{"compound": "an O vacancy near the interface of SiO2 on Si0.5Ge0.5(001) strained to Si", "system": "4.5 Å into the amorphous SiO2 from interface 2, at a site bonded to 2 Si", "method": "HSE06 hybrid DFT", "remark": "one site in one model; shallow levels aren't counted", "defect charge q stable over the whole Si0.5Ge0.5 bandgap [e]": 0.00}